First-principles data

palladium gold arsenide Pd5AuAs (P4/mmm, no. 123) by r²SCAN -> N_4d(E_F) of Pd in states/(eV·Pd atom) 0.35, N_5d(E_F) of Au in states/(eV·Au atom) 0.16, N_4s(E_F) of As in states/(eV·As atom) 0.11, N_4p(E_F) of As in states/(eV·As atom) 0.37